crystal  symmetry  system  functional  remark  enthalpy relative to the C2/m phase [meV atom⁻¹]
trigonal NbWMo  P3m1  under 16 GPa  MACE-MPA-0 (machine-learned potential)  -  5.35
rhombohedral BiP (bismuth phosphide)  R3m  under 0.5 GPa  RPA@r2SCAN  doubtful: it includes the strain energy of another functional's geometry  -17.43